- monoclinic La15Cu16AlO48 (space group Cm): r2SCAN+U shear modulus 75 GPa, Young's modulus 194 GPa
- tetragonal Cu4ZnGa2GeS8 (space group P-42m): r2SCAN+rVV10 shear modulus 38 GPa, Young's modulus 99 GPa
- cubic Li2Pd2Se (space group Pn-3m): r2SCAN meta-GGA shear modulus 21 GPa, Young's modulus 57 GPa
- cubic La3NdSi4O5N6 (space group P2_13): r2SCAN meta-GGA shear modulus 56 GPa, Young's modulus 148 GPa
- trigonal Ti2VSn2C2 (space group P-3m1): r2SCAN meta-GGA shear modulus 71 GPa, Young's modulus 180 GPa
- tetragonal Sr2MgSe2F2 (space group I4/mmm): r2SCAN meta-GGA shear modulus 36 GPa, Young's modulus 88 GPa
- cubic Fe9Co17Al6 (space group Fm-3m): r2SCAN meta-GGA shear modulus 121 GPa, Young's modulus 302 GPa
- Pd4Sn (space group R-3m): r2SCAN meta-GGA shear modulus 45 GPa, Young's modulus 124 GPa
- MgCu4P2 (space group P42/mnm): r2SCAN meta-GGA shear modulus 47 GPa, Young's modulus 124 GPa
- rhombohedral CoZr4(AsO4)6 (space group R-3): r2SCAN+U shear modulus 35 GPa, Young's modulus 93 GPa
- cubic ScAgSi (space group F-43m): r2SCAN+rVV10 shear modulus 42 GPa, Young's modulus 110 GPa
- orthorhombic HfGa (space group Cmcm): DFT (PBEsol) shear modulus 78 GPa, Young's modulus 195 GPa